Calculated properties

According to r²SCAN+rVV10, MoO2Cl2 adsorbed on a full inhibitor layer of trimethoxy(propyl)silane (bound by Si(nPr)(OMe)3 + H* → SiC5H13O2* + CH4O; 2.8 per nm²) on amorphous SiO2 with 4.1 OH per nm² (1.45 nm² cell) (remark: not checked against measurements; one patch of a glass that a learned potential made; the slab has a lower form) has a molecular adsorption energy (negative if bound) of -0.43 eV. According to r²SCAN+rVV10, (dimethylamino)trimethylsilane adsorbed on W(110), with half a layer of O in threefold hollows (2×1) (1.13 nm² cell) (remark: not checked against measurements) has a molecular adsorption energy (negative if bound) of -0.85 eV.